Simulation summary

the gas-phase ligand exchange WH3(O)Cl + SiH4 → WH4(O) + SiH3Cl
functional: ωB97X-D3(BJ)
reaction entropy at 298 K and 1 bar: 17.3 J/(mol K)
zero-point contribution to the reaction enthalpy: -1.8 kJ/mol